the gas-phase ligand exchange Rh(CH2CHCHCH2)Cp + Al(CH3)3 → Rh(CH2CHCHCH2)(CH3) + Al(CH3)2Cp was studied in transition-state theory with Eckart tunneling on ωB97M-V//ωB97X-D3(BJ) (remark: not checked against measurements; in ωB97M-V at 300 °C it's limited by the products' separation, so only an upper bound), where its log10 of the ratio of reaction rate to collision rate at 100 °C in the high-pressure limit equals -24.1, its log10 of the ratio of reaction rate to collision rate at 200 °C in the high-pressure limit equals -18.7, its log10 of the ratio of reaction rate to collision rate at 300 °C in the high-pressure limit equals -15.1 and its log10 of the ratio of reaction rate to collision rate at 400 °C in the high-pressure limit equals -12.7.
The reaction O-H* + HfCp2Cl2 → O-Hf(C5H5)2Cl* + HCl (HfCp2Cl2 = dichlorobis(cyclopentadienyl)hafnium) on amorphous Al2O3 with 7.2 OH per nm² (1.11 nm² cell, gas at 10 Pa) was studied in transition-state theory on HSE06-D3(BJ)//r2SCAN+rVV10 (remark: r2SCAN+rVV10 missed its lab check on sticking probabilities; no saddle was found; one patch of a glass that a learned potential made; the slab has a lower form; with estimated vibrations), where its log10 of the reactive sticking probability at 250 °C equals 0.0.
The reaction Mo(PhEt)2 → C16H19Mo* + H* (by C-H scission, on the surface's metal atoms; Mo(PhEt)2 = bis(ethylbenzene)molybdenum) at a full inhibitor layer of aniline (bound by aniline → C6H6N* + ½ H2; 4.5 per nm²), less one molecule per cell, on bare TiN(100) (1.78 nm² cell, gas at 10 Pa) was studied in transition-state theory on optB88-vdW//r2SCAN+rVV10 (remark: not checked against measurements; a structure isn't fully relaxed; other bonds change too; with estimated vibrations), where its log10 of the reactive sticking probability at 250 °C equals -11.5.
Within transition-state theory on r2SCAN+rVV10, the reaction [O]* + Mo(CO)6 → [O]Mo(CO)5* + CO at a full inhibitor layer of CF3COOH (bound by CF3COOH → C2OF3* + O* + ½ H2; 3.9 per nm²), less one molecule per cell, on bare Mo(110) surface (10 Pa gas pressure, 1.54 nm² cell) (remark: not checked against measurements; no saddle was found; the products lie above the transition state; with estimated vibrations) is found to have a log10 of the reactive sticking probability at 250 °C of -6.1.
The reaction [C5H7O2]* + Hf(OtBu)4 → OtBu* + [C5H7O2]Hf(OtBu)3* (Hf(OtBu)4 = tetrakis(tert-butoxo)hafnium) at a full inhibitor layer of acetylacetone (enol) (bound by Hacac + OH* → C5H7O2* + H2O; 3.3 per nm²) on amorphous HfO2 film surface with an areal OH density of 6.7/nm² (10 Pa gas pressure, 1.19 nm² cell) was studied in transition-state theory on r2SCAN+rVV10 (remark: not checked against measurements; a higher saddle may lie on the way; an unconfirmed saddle; one patch of a glass that a learned potential made; with estimated vibrations), where its log10 of the reactive sticking probability at 250 °C equals -35.9.
Within transition-state theory on rev-vdW-DF2//r2SCAN+rVV10, the reaction [C2H3O2]* + Mo(C6H6)2 → [C2H3O2]Mo(C6H6)* + C6H6 at a full inhibitor layer of acetic acid (bound by AcOH → C2H3O2* + ½ H2; 7.4 per nm²), less one molecule per cell, on bare W(110) surface (10 Pa gas pressure, 1.48 nm² cell) (remark: not checked against measurements; a lower path may exist; a structure isn't fully relaxed; from a constrained structure, not a true saddle; the top may be a constrained point on the way into the layer; the true top may be higher; with estimated vibrations) is found to have a log10 of the reactive sticking probability at 250 °C of -31.3.
the gas-phase reaction BCl3 + CH3OH → BCl2OCH3 + HCl was studied in transition-state theory with Eckart tunneling on ωB97M-V//ωB97X-D3(BJ) (remark: this method missed its lab check on rates), where its log10 of the ratio of reaction rate to collision rate at 100 °C in the high-pressure limit equals -7.5, its log10 of the ratio of reaction rate to collision rate at 200 °C in the high-pressure limit equals -7.0, its log10 of the ratio of reaction rate to collision rate at 300 °C in the high-pressure limit equals -6.6 and its log10 of the ratio of reaction rate to collision rate at 400 °C in the high-pressure limit equals -6.2.
the gas-phase protolysis Cu(Me-amd) + N2H4 → Cu(NH2NH) + HMe-amd (HMe-amd: N,N'-dimethylacetamidine, Me-amd: N,N'-dimethylacetamidinate) was studied in transition-state theory with Eckart tunneling on ωB97M-V//ωB97X-D3(BJ) (remark: this method missed its lab check on rates; in ωB97M-V at 300 °C it's limited by the products' separation, so only an upper bound; overstated, as the saddle lies below the reactants; the pair may be trapped as a complex), where its log10 of the ratio of reaction rate to collision rate at 100 °C in the high-pressure limit equals -9.0, its log10 of the ratio of reaction rate to collision rate at 200 °C in the high-pressure limit equals -6.8, its log10 of the ratio of reaction rate to collision rate at 300 °C in the high-pressure limit equals -5.4 and its log10 of the ratio of reaction rate to collision rate at 400 °C in the high-pressure limit equals -4.4.
Within transition-state theory with Eckart tunneling on ωB97M-V//ωB97X-D3(BJ), the gas-phase reaction MoO2Br2 + Si(OH)2(OSiH3)2 → MoO2(OSi(OH)(OSiH3)2)Br + HBr (second reactant: a molecular model of a geminal silanol; surface modeled: silica) (remark: not checked against measurements; another of the model's groups binds in the highest saddle, which may lie too low) is found to have a log10 of the ratio of reaction rate to collision rate at 100 °C in the high-pressure limit of -12.3, a log10 of the ratio of reaction rate to collision rate at 200 °C in the high-pressure limit of -11.3, a log10 of the ratio of reaction rate to collision rate at 300 °C in the high-pressure limit of -10.7 and a log10 of the ratio of reaction rate to collision rate at 400 °C in the high-pressure limit of -10.2.
Within transition-state theory with Eckart tunneling on ωB97M-V//ωB97X-D3(BJ), the gas-phase ligand exchange WH2Cp2 + Zn(C2H5)2 → WH(C2H5)Cp2 + ZnH(C2H5) (remark: not checked against measurements; part of the path wasn't followed, so the barrier may be higher) is found to have a log10 of the ratio of reaction rate to collision rate at 100 °C in the high-pressure limit of -24.5, a log10 of the ratio of reaction rate to collision rate at 200 °C in the high-pressure limit of -20.7, a log10 of the ratio of reaction rate to collision rate at 300 °C in the high-pressure limit of -18.3 and a log10 of the ratio of reaction rate to collision rate at 400 °C in the high-pressure limit of -16.5.
The reaction [C4H10O3P]* + Ru(PhEt)(Et-chd) → [C4H10O3P]Ru(PhEt)* + Et-chd (Ru(PhEt)(Et-chd) = (1-ethyl-1,4-cyclohexadiene)(ethylbenzene)ruthenium) at a full inhibitor layer of butylphosphonic acid (bound by BuPO3H2 + OH* → PC4H10O3* + H2O; 3.4 per nm²) on amorphous SiO2 with 4.1 OH per nm² (1.45 nm² cell, gas at 10 Pa) was studied in transition-state theory on r2SCAN+rVV10 (remark: not checked against measurements; no saddle was found; one patch of a glass that a learned potential made; the products lie above the transition state; the slab has a lower form; with estimated vibrations), where its log10 of the reactive sticking probability at 250 °C equals -27.6.
the gas-phase reaction Hf(CH3)2Cp2 + Si(OH)2(OSiH3)2 → Hf(OSi(OH)(OSiH3)2)(CH3)2Cp + CpH (second reactant: a molecular model of a geminal silanol; surface modeled: silica) was studied in transition-state theory with Eckart tunneling on ωB97M-V//ωB97X-D3(BJ) (remark: not checked against measurements; part of the path wasn't followed, so the barrier may be higher), where its log10 of the ratio of reaction rate to collision rate at 100 °C in the high-pressure limit equals -15.3, its log10 of the ratio of reaction rate to collision rate at 200 °C in the high-pressure limit equals -13.8, its log10 of the ratio of reaction rate to collision rate at 300 °C in the high-pressure limit equals -12.8 and its log10 of the ratio of reaction rate to collision rate at 400 °C in the high-pressure limit equals -12.1.
The reaction MoF6 → MoF5* + F* on native cobalt oxide, modelled as wurtzite CoO(0001) with 5.7 bridging OH/nm² (10 Pa gas pressure, 1.40 nm² cell) was studied in transition-state theory on optB88-vdW//r2SCAN+rVV10 (remark: r2SCAN+rVV10 missed its lab check on sticking probabilities; a higher saddle may lie on the way; a lower path may exist; other bonds change too; the saddle may be that of another motion; this method nearly closes the oxide's gap), where its log10 of the reactive sticking probability at 250 °C equals 0.0.
Within transition-state theory on rev-vdW-DF2//r2SCAN+rVV10, the reaction [C5H7O2]* + Ru(PhEt)(Et-chd) → [C5H7O2]Ru(PhEt)* + Et-chd (Ru(PhEt)(Et-chd) = (1-ethyl-1,4-cyclohexadiene)(ethylbenzene)ruthenium) at a full inhibitor layer of acetylacetone (enol) (bound by Hacac + NH2* → C5H7O2* + NH3; 3.4 per nm²) on amorphous Si3N4 with 4.3 NH2 and 4.3 NH per nm² (1.16 nm² cell, gas at 10 Pa) (remark: not checked against measurements; from a constrained structure, not a true saddle; its edge-sharing tetrahedra may be unusually reactive; one patch of a glass that a learned potential made; the products lie above the transition state; the slab has a lower form; with estimated vibrations) is found to have a log10 of the reactive sticking probability at 250 °C of -24.9.
the gas-phase formation of SiCl(CH3)3 and Al(CH3)Cl2 from Si(CH3)4 and AlCl3 via ligand exchange was studied in transition-state theory with Eckart tunneling on ωB97M-V//ωB97X-D3(BJ) (remark: not checked against measurements), where its log10 of the ratio of reaction rate to collision rate at 100 °C in the high-pressure limit equals -19.3, its log10 of the ratio of reaction rate to collision rate at 200 °C in the high-pressure limit equals -16.3, its log10 of the ratio of reaction rate to collision rate at 300 °C in the high-pressure limit equals -14.3 and its log10 of the ratio of reaction rate to collision rate at 400 °C in the high-pressure limit equals -12.9.
Within transition-state theory on r2SCAN+rVV10, the reaction Mo(cht)(CO)3 → C10H7MoO3* + H* (by C-H scission; Mo(cht)(CO)3 = tricarbonyl(cycloheptatriene)molybdenum) on bare Ru(0001) (1.01 nm² cell, gas at 10 Pa) (remark: this method missed its lab check on sticking probabilities) is found to have a log10 of the reactive sticking probability at 250 °C of 0.0.